DFT results

harmonic transition-state theory on optB88-vdW//rev-vdW-DF2 predicts that the decomposition of adsorbed Ru(acac)3 to adsorbed Ru(acac)2 and adsorbed acetylacetonate on the ruthenium (10-15) surface precovered with 8.9 hydrogen atoms per square nanometer (1.69 nm² cell, acac: acetylacetonate) (remark: the same calculation in rev-vdW-DF2 missed its lab check on clean surfaces' barriers; may be too fast, as any rise to the separated fragments isn't counted) has a log10(k1/s⁻¹), forward step, T = 200 °C of 9.9, a log10(k1/s⁻¹), forward step, T = 300 °C of 10.4, a log10(k1/s⁻¹), forward step, T = 400 °C of 10.9 and a log10 of the reactive sticking coefficient at 300 °C, neglecting site blocking by the layer of 0.0.
harmonic transition-state theory on RPBE//rev-vdW-DF2 predicts that the reaction IrCp(CO)2* → Ir(CO)2* + (Cp)* on Ir(100) (remark: an adsorbate's ring lies on the surface, and has nearly left its metal; it probably has a faster way to split) has a log10(k1/s⁻¹), forward step, T = 200 °C of 6.9, a log10(k1/s⁻¹), forward step, T = 300 °C of 8.0 and a log10(k1/s⁻¹), forward step, T = 400 °C of 8.8.
harmonic transition-state theory on RPBE//rev-vdW-DF2 gives the loss of one H atom from adsorbed CHNCH to the Pt(111) surface, leaving CHNC* and H* a log10(k1/s⁻¹), forward step, T = 200 °C of 4.1, a log10(k1/s⁻¹), forward step, T = 300 °C of 5.7, a log10(k1/s⁻¹), forward step, T = 400 °C of 6.9 and a log10(k_rev/s⁻¹) at 300 °C, per site at unit coverages of 6.9.
harmonic transition-state theory on optB88-vdW//rev-vdW-DF2 gives the reaction Al(C2H5)Cl2* → AlCl2* + C2H5* on Al-terminated Ni2Al3(10-11) (remark: the same calculation in rev-vdW-DF2 missed its lab check on barriers) a log10(k1/s⁻¹), forward step, T = 200 °C of 3.0, a log10(k1/s⁻¹), forward step, T = 300 °C of 4.6, a log10(k1/s⁻¹), forward step, T = 400 °C of 5.8, a log10(k_rev/s⁻¹) at 300 °C, per site at unit coverages of 6.2 and a log₁₀ of the surface reaction probability per collision from the gas phase at 300 °C of 0.0.